Computed values

## bare W(110), surface W atom (bonded to 10 W, and to 3 C of the adsorbate; 0.1 Å above the adsorbate-free surface's top heavy atom) beside intact adsorbed Mo(C6H6)2, coverage 0.88 per nm²
r2SCAN ΔSCF on r2SCAN+rVV10 geometries results
remark: its lab check passed, but had no case like this; partly dissociated, with a bond stretched by over 18%
W 4f7/2 binding energy (referenced to the Fermi level, calibrated to one measured line): 31.27 eV
XPS chemical shift of W 4f7/2 from the substrate component: -0.12 eV
initial-state part of BE(W 4f7/2) − BE(substrate W 4f7/2): -0.02 eV
final-state contribution to the W 4f7/2 core-level shift relative to the substrate peak: -0.10 eV